Within LAK ΔSCF on r²SCAN geometries, a Ga atom (with a share of the trapped electrons; neighbours O at 1.87, 2.00, 2.02 and 2.16 Å; nearest metal Ga at 2.40 Å; 3.44 Å from the defect) at interstitial H (charge -1; as a hydroxyl; nearest metals Ga at 2.5 Å, Ga at 2.5 Å, Ga at 2.6 Å, Ga at 2.7 Å and Ga at 2.7 Å) in amorphous Ga2O3 (remark: not checked against measurements; a learned potential made the glass; metals trap two of the electrons, and in HSE06 such forms are almost never as stable as charge +1; includes a lasting rearrangement of the glass; without the cell's charged background, about 0.2 eV higher per unit of positive charge) is found to have a Ga 2p core-level binding energy shift relative to the Ga average in the defect-free film of -0.55 eV. Within LAK ΔSCF on r²SCAN geometries, the nearest metal to an H on metal at an O vacancy holding two H (charge 0) in low-density a-InGaZnO$_{4}$ model with ρ = 5.24 g·cm⁻³ (remark: not checked against measurements; a learned potential made the glass; some sites include a lasting rearrangement of the glass) is found to have an avg. ΔBE(Ga 2p) (8 Ga sites, vs. mean Ga BE of the defect-free film) of 0.14 eV, a lowest Ga 2p binding energy shift among 8 Ga sites with respect to the Ga average in the defect-free film of -0.08 eV, a highest gallium 2p binding-energy shift among the 8 sites occupied by gallium, with that element's mean in the defect-free film taken as zero of 0.35 eV and a 1σ of the Ga 2p CLS (N = 8 sites with Ga as that atom) of 0.16 eV. A Ga atom (neighbours O at 1.80, 1.83 and 1.86 Å; H at 1.70 Å; nearest metal Ga at 3.18 Å; 1.7 Å from the defect) at an O vacancy holding two H (charge +2; as one H on metal and a hydroxyl; the missing O was bonded to 1 In and 2 Ga; nearest metals Ga at 1.8 Å, Ga at 1.9 Å, In at 2.4 Å, Ga at 3.4 Å and In at 3.8 Å) in amorphous indium-gallium oxide (1:1 In:Ga) was studied in HSE06 ΔSCF on r²SCAN geometries (remark: not checked against measurements; a learned potential made the glass; without the cell's charged background, about 0.2 eV higher per unit of positive charge), where its Ga 2p core-level binding energy shift relative to the Ga average in the defect-free film equals 0.84 eV. Within r²SCAN ΔSCF, a Ga atom (neighbours O at 1.81, 1.82 and 1.84 Å; H at 1.56 Å; nearest metal Ga at 2.81 Å; 1.56 Å from the defect) at an O vacancy holding two H (charge +2; as one H on metal and a hydroxyl; the missing O was bonded to 3 Ga; nearest metals Ga at 1.8 Å, Ga at 1.9 Å, Ga at 2.2 Å, Ga at 3.4 Å and Ga at 3.7 Å) in amorphous gallium-zinc oxide (5:1 Ga:Zn) (remark: not checked against measurements; a learned potential made the glass; without the cell's charged background, about 0.2 eV higher per unit of positive charge) is found to have a Ga 2p core-level binding energy shift relative to the Ga average in the defect-free film of 0.46 eV. Within PBEsol ΔSCF on r²SCAN geometries, Si on Ga's site in zinc-blende GaP [F-43m] (charge +1, atom: Ga with 4 P at 2.35 to 2.40 Å, 3.9 Å from the defect) (remark: such values missed their lab check, which had only other elements) is found to have a Ga 2p core-level binding energy shift from the defect-free crystal of 0.32 eV. Be substituting for Ga (Be$_{\mathrm{Ga}}$) in wurtzite GaN [P6$_{3}$mc] (charge -1, atom: Ga with 4 N at 1.93 to 1.98 Å, 3.1 Å from the defect) was studied in HSE06 ΔSCF on r²SCAN geometries (remark: such values missed their lab check, which had only other elements), where its Ga 2p core-level binding energy shift from the defect-free crystal equals -0.47 eV. Within r²SCAN ΔSCF, a Ga atom (neighbours O at 1.82, 1.83 and 1.85 Å; H at 1.63 Å; nearest metal Ga at 3.23 Å; 1.63 Å from the defect) at an O vacancy holding one H (charge +1; as H on metal; the missing O was bonded to 3 In and 1 Ga; nearest metals Ga at 1.7 Å, In at 2.2 Å, In at 2.5 Å, Ga at 3.3 Å and In at 3.4 Å) in amorphous indium-gallium oxide (3:1 In:Ga) (remark: not checked against measurements; a learned potential made the glass; without the cell's charged background, about 0.2 eV higher per unit of positive charge) is found to have a Ga 2p core-level binding energy shift relative to the Ga average in the defect-free film of 0.39 eV. Within HSE06 ΔSCF on r²SCAN geometries, a Ga atom (with a share of the trapped electrons; neighbours O at 1.84, 1.87 and 2.29 Å; nearest metal Ga at 2.48 Å; 1.45 Å from the defect) at an O vacancy (charge 0; the missing O was bonded to 1 In and 2 Ga; nearest metals Ga at 1.4 Å, Ga at 1.7 Å, In at 2.3 Å, Ga at 3.5 Å and Zn at 3.6 Å) in amorphous In-Ga-Zn oxide (In:Ga:Zn = 2:3:1) (remark: not checked against measurements; a learned potential made the glass) is found to have a Ga 2p core-level binding energy shift relative to the Ga average in the defect-free film of -0.03 eV. A Ga atom (bonded to 3 N at 2.02 to 2.06 Å and 1 Si at 2.62 Å; 1.6 Å from the defect's centre; 0.3 Å into the GaN from the interface at the Ga face (0001) of GaN) at an O vacancy (charge 0; 1.2 Å into the amorphous SiO2 from the interface at the Ga face (0001) of GaN) in a stack of SiO$_{2}$ on polar GaN surfaces was studied in PBEsol ΔSCF on HSE06 geometries (remark: atoms' shifts narrowly missed their lab check; one small model of the interface), where its Ga 2p CLS vs. the mean BE in the defect-free GaN interior equals -0.11 eV, its initial-state contribution to the Ga 2p core-level shift relative to the mean line position inside defect-free GaN equals -0.07 eV and its contribution of final-state effects to the gallium 2p XPS peak shift from the mean position inside the GaN without the defect equals -0.04 eV. A Ga atom (with a share of the trapped electrons; neighbours O at 1.81 and 1.87 Å; nearest metal In at 2.80 Å; 2.3 Å from the defect) at an O vacancy holding one H (charge -1; as H on metal; the missing O was bonded to 1 In, 1 Ga and 2 Zn; nearest metals Zn at 2.0 Å, In at 2.1 Å, Zn at 2.3 Å, Ga at 2.4 Å and Zn at 2.9 Å) in amorphous phase of In-Ga-Zn-O with 5:1:6 cation stoichiometry was studied in r²SCAN ΔSCF (remark: not checked against measurements; a learned potential made the glass; it may ionize in a larger cell; metals trap two of the electrons, and in HSE06 such forms are almost never as stable as charge +1; without the cell's charged background, about 0.2 eV higher per unit of positive charge), where its Ga 2p core-level binding energy shift relative to the Ga average in the defect-free film equals -0.20 eV. Within r²SCAN ΔSCF, a Ga atom (with a share of the trapped electrons; neighbours O at 1.94, 1.97 and 1.98 Å; nearest metal Zn at 2.46 Å; 1.47 Å from the defect) at an O vacancy (charge 0; the missing O was bonded to 1 In, 1 Ga and 2 Zn; nearest metals Ga at 1.5 Å, Zn at 1.5 Å, Zn at 2.3 Å, In at 2.7 Å and Ga at 3.4 Å) in amorphous phase of In-Ga-Zn-O with 1:3:2 cation stoichiometry (remark: not checked against measurements; a learned potential made the glass) is found to have a Ga 2p core-level binding energy shift relative to the Ga average in the defect-free film of -0.12 eV. Within LAK ΔSCF on r²SCAN geometries, the nearest metal to an H on metal at an O vacancy holding one H (charge +1) in amorphous phase of In-Ga-Zn-O with 1:2:1 cation stoichiometry (remark: not checked against measurements; a learned potential made the glass; without the cell's charged background, about 0.2 eV higher per unit of positive charge; some sites include a lasting rearrangement of the glass) is found to have an avg. ΔBE(Ga 2p) (8 Ga sites, vs. mean Ga BE of the defect-free film) of 0.00 eV, a lowest Ga 2p binding energy shift among 8 Ga sites with respect to the Ga average in the defect-free film of -0.30 eV and a highest gallium 2p binding-energy shift among the 8 sites occupied by gallium, with that element's mean in the defect-free film taken as zero of 0.21 eV. A Ga atom (bonded to 4 N at 1.95 to 1.96 Å; 3.4 Å from the defect's centre; 4.2 Å into the Al0.25Ga0.75N from the interface at the Ga face (0001) of GaN) at interstitial H (charge +1; 5.4 Å into the Al0.25Ga0.75N from the interface at the Ga face (0001) of GaN) in a stack of epitaxial Al$_{0.25}$Ga$_{0.75}$N on GaN(0001) with no misfit strain relaxation was studied in r²SCAN ΔSCF on HSE06 geometries (remark: atoms' shifts narrowly missed their lab check; one small model of the interface; the alloy is an ordered stand-in; includes this model's interface dipole), where its Ga 2p CLS vs. the mean BE in the defect-free GaN interior equals 0.46 eV.